Calculated properties

ferroelectric Pca2_1 Hf0.5Zr0.5O2(111) film sandwiched between W-terminated WN(0001) electrodes under short-circuit conditions, 6 cation planes in the ordered alloy film, lattice mismatch taken up by straining the NiAs-type WN, sharp-interface monodomain model, polarization relative to the cubic fluorite parent
functional: PBEsol with a finer k-mesh on r2SCAN+rVV10 geometries
remark: the same calculation in HSE06 missed its lab check
electron barrier height for polarization directed away from the interface: 1.15 eV
n-type SBH (polarization into the interface): 1.71 eV
Φp (P pointing away from the interface): 2.85 eV
p-type Schottky barrier with polarisation pointing towards the interface: 2.29 eV

ferroelectric Pca2_1 Hf0.5Zr0.5O2(111) film sandwiched between N-terminated MoN(0001) electrodes under short-circuit conditions, 6 cation planes in the ordered alloy film, lattice mismatch taken up by straining the NiAs-type MoN, sharp-interface monodomain model, polarization relative to the cubic fluorite parent
functional: r2SCAN+rVV10
remark: the same calculation in HSE06 missed its lab check; the electrode is strained by up to 5.4%; an electrode reconstructed
electron barrier height for polarization directed away from the interface: 3.09 eV
n-type SBH (polarization into the interface): 2.81 eV
Φp (P pointing away from the interface): 1.48 eV
p-type Schottky barrier with polarisation pointing towards the interface: 1.76 eV

short-circuited capacitor of tetragonal P4mm PbTiO3(001) with Ir-terminated IrAl(001) electrodes, 16 cation planes thick, ending in TiO2 below and PbO above, CsCl-type IrAl strained to fit the film, abrupt single-domain model, polarized toward the top interface
functional: RPBE on r2SCAN+rVV10 geometries
remark: the same calculation in HSE06 missed its lab check; the electrode is strained by up to 8.3%
electron barrier height for polarization directed away from the interface: 0.65 eV
n-type SBH (polarization into the interface): 0.61 eV
Φp (P pointing away from the interface): 1.13 eV
p-type Schottky barrier with polarisation pointing towards the interface: 1.17 eV

ferroelectric Pca2_1 Hf0.5Zr0.5O2(001) film sandwiched between Ti-terminated TiN(111) electrodes under short-circuit conditions, 8 cation planes thick, ordered alloy, at -2% biaxial strain, rock-salt TiN strained to fit the film, abrupt single-domain model, polarization counted from cubic fluorite
functional: HSE06 band edges on the r2SCAN+rVV10 line-up
remark: this method missed its lab check
electron barrier height for polarization directed away from the interface: 1.43 eV
n-type SBH (polarization into the interface): 1.00 eV
Φp (P pointing away from the interface): 4.35 eV
p-type Schottky barrier with polarisation pointing towards the interface: 4.78 eV

ferroelectric Pca2_1 HfO2(001) film sandwiched between Ta-terminated TaC(111) electrodes under short-circuit conditions, monodomain film of 8 cation layers, rocksalt TaC electrodes strained to the film lattice, sharp interfaces, P relative to cubic fluorite
functional: r2SCAN+rVV10
remark: the same calculation in HSE06 missed its lab check
electron barrier height for polarization directed away from the interface: 1.39 eV
n-type SBH (polarization into the interface): 2.01 eV
Φp (P pointing away from the interface): 3.61 eV
p-type Schottky barrier with polarisation pointing towards the interface: 2.99 eV

short-circuited IrAl(001)/Al0.67Sc0.33N(0001)/IrAl(001) capacitor with a wurtzite film and Al-terminated electrodes, abrupt-interface single-domain slab with 8 cation planes, minority cations forming ordered zigzag chains, film lattice imposed in plane on CsCl-type IrAl
functional: RPBE on r2SCAN+rVV10 geometries
remark: the same calculation in HSE06 missed its lab check; the electrode is strained by up to 5.7%; a band edge may be pinned at the Fermi level
electron barrier height for polarization directed away from the interface: 0.27 eV
n-type SBH (polarization into the interface): 1.41 eV
Φp (P pointing away from the interface): 2.83 eV
p-type Schottky barrier with polarisation pointing towards the interface: 1.69 eV

a shorted capacitor of tetragonal (P4mm) BaTiO3 (001) between RuO2-ended SrRuO3(001) electrodes, 17 cation planes thick, ending in BaO, at -1% biaxial strain, cubic perovskite SrRuO3 strained to fit the film, abrupt single-domain model
functional: r2SCAN+rVV10
remark: the same calculation in HSE06 missed its lab check; sensitive to spin; a band edge is near the Fermi level in r2SCAN+rVV10, so carriers may spill into the film
electron barrier height for polarization directed away from the interface: 1.18 eV
n-type SBH (polarization into the interface): 0.19 eV
Φp (P pointing away from the interface): 1.06 eV
p-type Schottky barrier with polarisation pointing towards the interface: 2.04 eV

short-circuited Pt(001)/PbTiO3(001)/Pt(001) capacitor with a tetragonal P4mm film, 17 cation planes thick, ending in TiO2, fcc Pt strained to fit the film, abrupt single-domain model, with Zr in place of all the outermost cations at its top interface, polarized away from the top interface
functional: TASK on r2SCAN+rVV10 geometries
remark: the same calculation in HSE06 missed its lab check
electron barrier height for polarization directed away from the interface: 0.69 eV
n-type SBH (polarization into the interface): 0.71 eV
Φp (P pointing away from the interface): 1.87 eV
p-type Schottky barrier with polarisation pointing towards the interface: 1.85 eV

short-circuited capacitor of tetragonal P4mm BaTiO3(001) with TiN(001) electrodes, 17 cation planes thick, ending in TiO2, rock-salt TiN strained to fit the film, abrupt single-domain model
functional: PBEsol on r2SCAN+rVV10 geometries
remark: the same calculation in HSE06 missed its lab check; the electrode is strained by up to 6.1%; carriers spilled into the film in r2SCAN+rVV10, so barriers and fields reflect a pinned band edge, not the interface
electron barrier height for polarization directed away from the interface: -0.09 eV
n-type SBH (polarization into the interface): -0.27 eV
Φp (P pointing away from the interface): 1.90 eV
p-type Schottky barrier with polarisation pointing towards the interface: 2.09 eV

wurtzite AlN(0001) film sandwiched between two Pt(111) electrodes under short-circuit boundary conditions, 10 cation layers thick, fcc Pt strained to match the film, abrupt interfaces, single domain
functional: PBEsol with a finer k-mesh on r2SCAN+rVV10 geometries
remark: the same calculation in HSE06 missed its lab check; an electrode reconstructed
electron barrier height for polarization directed away from the interface: 2.97 eV
n-type SBH (polarization into the interface): 3.01 eV
Φp (P pointing away from the interface): 1.26 eV
p-type Schottky barrier with polarisation pointing towards the interface: 1.21 eV

short-circuited Ru(0001)/Hf0.5Zr0.5O2(111)/Ru(0001) capacitor with a polar Pca2_1 film, 6 cation planes thick, ordered alloy, hcp Ru strained to fit the film, abrupt single-domain model, polarization counted from cubic fluorite, with 1 O removed for each outermost cation at its top interface, polarized away from the top interface
functional: PBEsol on r2SCAN+rVV10 geometries
remark: the same calculation in HSE06 missed its lab check
electron barrier height for polarization directed away from the interface: 1.32 eV
n-type SBH (polarization into the interface): 1.69 eV
Φp (P pointing away from the interface): 2.69 eV
p-type Schottky barrier with polarisation pointing towards the interface: 2.33 eV

short-circuited Hf(0001)/Hf0.5Zr0.5O2(001)/Hf(0001) capacitor with a polar Pca2_1 film, 8-cation-layer ordered-alloy film, hcp Hf coherently strained to it, single domain, atomically abrupt interfaces, cubic fluorite as the polarization reference
functional: PBEsol on r2SCAN+rVV10 geometries
remark: the same calculation in HSE06 missed its lab check; the electrode is strained by up to 5.1%
electron barrier height for polarization directed away from the interface: 0.80 eV
n-type SBH (polarization into the interface): 1.17 eV
Φp (P pointing away from the interface): 3.25 eV
p-type Schottky barrier with polarisation pointing towards the interface: 2.88 eV

SrRuO3/t-PbTiO3 (P4mm)/SrRuO3 (001) junction with SrO-terminated electrodes at zero bias (short circuit), monodomain ferroelectric of 25 cation planes with TiO2 terminations, cubic-perovskite-type SrRuO3 epitaxially strained to it, atomically sharp interfaces
functional: LDA on r2SCAN+rVV10 geometries
remark: the same calculation in HSE06 missed its lab check; sensitive to spin; carriers spilled into the film in r2SCAN+rVV10, so barriers and fields reflect a pinned band edge, not the interface
electron barrier height for polarization directed away from the interface: 1.31 eV
n-type SBH (polarization into the interface): -0.31 eV
Φp (P pointing away from the interface): 0.24 eV
p-type Schottky barrier with polarisation pointing towards the interface: 1.87 eV

a shorted capacitor of tetragonal (P4mm) PbTiO3 (001) between Cr(001) electrodes, 17 cation planes thick, ending in PbO, bcc Cr strained to fit the film, abrupt single-domain model
functional: RPBE on r2SCAN+rVV10 geometries
remark: the same calculation in HSE06 missed its lab check; carriers spilled into the film in r2SCAN+rVV10, so barriers and fields reflect a pinned band edge, not the interface
electron barrier height for polarization directed away from the interface: -0.13 eV
n-type SBH (polarization into the interface): 0.02 eV
Φp (P pointing away from the interface): 1.92 eV
p-type Schottky barrier with polarisation pointing towards the interface: 1.77 eV

wurtzite Al0.67Sc0.33N(0001) film sandwiched between two V(001) electrodes under short-circuit boundary conditions, 8 cation planes thick, ordered alloy with zigzag chains of the rarer cation, bcc V strained to fit the film, single domain
functional: PBEsol on r2SCAN+rVV10 geometries
remark: the same calculation in HSE06 missed its lab check; the electrode is strained by up to 5.4%; an interface reacted; a band edge is near the Fermi level in r2SCAN+rVV10, so carriers may spill into the film
electron barrier height for polarization directed away from the interface: 0.82 eV
n-type SBH (polarization into the interface): 0.09 eV
Φp (P pointing away from the interface): 1.81 eV
p-type Schottky barrier with polarisation pointing towards the interface: 2.54 eV

wurtzite AlN(0001) slab between two CoSi2(110) contacts held at equal potential, abrupt single-domain model, 8 cation planes across the film, CoSi2 (Fm-3m fluorite) lattice-matched to the film by strain
functional: LDA on r2SCAN+rVV10 geometries
remark: the same calculation in HSE06 missed its lab check
electron barrier height for polarization directed away from the interface: 1.46 eV
n-type SBH (polarization into the interface): 2.46 eV
Φp (P pointing away from the interface): 2.89 eV
p-type Schottky barrier with polarisation pointing towards the interface: 1.89 eV

short-circuited Mo(110)/Hf0.5Zr0.5O2(001)/Mo(110) capacitor with a polar Pca2_1 film, abrupt-interface single-domain slab with 8 cation planes, ordered cation arrangement, film lattice imposed in plane on bcc Mo, zero of polarization at cubic fluorite, 1/2 O inserted at the top interface per topmost cation, P toward the bottom electrode
functional: HSE06 band edges on the r2SCAN+rVV10 line-up
remark: this method missed its lab check
electron barrier height for polarization directed away from the interface: 1.84 eV
n-type SBH (polarization into the interface): 1.81 eV
Φp (P pointing away from the interface): 3.92 eV
p-type Schottky barrier with polarisation pointing towards the interface: 3.95 eV

wurtzite AlN(0001) slab between two NiAl(110) contacts held at equal potential, ferroelectric: 8 cation layers, single domain, electrodes: CsCl-type NiAl strained to the ferroelectric, interfaces: abrupt
functional: HSE06 band edges on the r2SCAN+rVV10 line-up
remark: this method missed its lab check; the electrode is strained by up to 6.0%
electron barrier height for polarization directed away from the interface: 2.40 eV
n-type SBH (polarization into the interface): 2.88 eV
Φp (P pointing away from the interface): 3.29 eV
p-type Schottky barrier with polarisation pointing towards the interface: 2.81 eV

short-circuited ZrN(111)/Al0.75Sc0.25N(0001)/ZrN(111) capacitor with a wurtzite film and N-terminated electrodes, thickness: 8 cation planes, alloy ordering: zigzag chains of the minority cation, electrodes: B1 ZrN strained to the film, domain state: single
functional: r2SCAN+rVV10
remark: the same calculation in HSE06 missed its lab check; an electrode reconstructed; an interface reacted
electron barrier height for polarization directed away from the interface: 2.94 eV
n-type SBH (polarization into the interface): 2.37 eV
Φp (P pointing away from the interface): 0.97 eV
p-type Schottky barrier with polarisation pointing towards the interface: 1.54 eV

short-circuited W(110)/Hf0.5Zr0.5O2(001)/W(110) capacitor with a polar Pca2_1 film, abrupt-interface single-domain slab with 8 cation planes, ordered cation arrangement, film lattice imposed in plane on bcc W, zero of polarization at cubic fluorite, 1/2 O inserted at the top interface per topmost cation, P toward the bottom electrode
functional: TASK on r2SCAN+rVV10 geometries
remark: the same calculation in HSE06 missed its lab check
electron barrier height for polarization directed away from the interface: 2.07 eV
n-type SBH (polarization into the interface): 2.27 eV
Φp (P pointing away from the interface): 3.27 eV
p-type Schottky barrier with polarisation pointing towards the interface: 3.07 eV

wurtzite Al0.67Sc0.33N(0001) film sandwiched between two Pd(111) electrodes under short-circuit boundary conditions, 8 cation monolayers, chemically ordered with zigzag rows of the minor cation, single-domain state, abrupt contacts to fcc Pd strained onto the film
functional: LDA on r2SCAN+rVV10 geometries
remark: the same calculation in HSE06 missed its lab check
electron barrier height for polarization directed away from the interface: 1.68 eV
n-type SBH (polarization into the interface): 1.43 eV
Φp (P pointing away from the interface): 1.02 eV
p-type Schottky barrier with polarisation pointing towards the interface: 1.26 eV

short-circuited Al(111)/HfO2(001)/Al(111) capacitor with a polar Pca2_1 film, 8 cation layers thick, fcc Al strained to match the film, abrupt interfaces, single domain, polarization referenced to cubic fluorite
functional: PBEsol in Quantum ESPRESSO on r2SCAN+rVV10 geometries
remark: the same calculation in HSE06 missed its lab check; the electrode is strained by up to 7.3%
electron barrier height for polarization directed away from the interface: 1.56 eV
n-type SBH (polarization into the interface): 1.59 eV
Φp (P pointing away from the interface): 2.84 eV
p-type Schottky barrier with polarisation pointing towards the interface: 2.81 eV

short-circuited TiN(111)/Al0.67Sc0.33N(0001)/TiN(111) capacitor with a wurtzite film and Ti-terminated electrodes, 8 cation planes thick, ordered alloy with zigzag chains of the rarer cation, at -1% biaxial strain, rock-salt TiN strained to fit the film, abrupt single-domain model
functional: HSE06 band edges on the r2SCAN+rVV10 line-up
remark: this method missed its lab check; the electrode is strained by up to 6.5%
electron barrier height for polarization directed away from the interface: 1.17 eV
n-type SBH (polarization into the interface): 2.28 eV
Φp (P pointing away from the interface): 3.33 eV
p-type Schottky barrier with polarisation pointing towards the interface: 2.22 eV

Cu(111)/Pca2_1-HfO2(111)/Cu(111) junction in short circuit, 6 cation layers thick, fcc Cu strained to match the film, abrupt interfaces, single domain, polarization referenced to cubic fluorite
functional: PBEsol with a finer k-mesh on r2SCAN+rVV10 geometries
remark: the same calculation in HSE06 missed its lab check; the electrode is strained by up to 6.2%; an electrode reconstructed
electron barrier height for polarization directed away from the interface: 1.65 eV
n-type SBH (polarization into the interface): 1.48 eV
Φp (P pointing away from the interface): 2.71 eV
p-type Schottky barrier with polarisation pointing towards the interface: 2.88 eV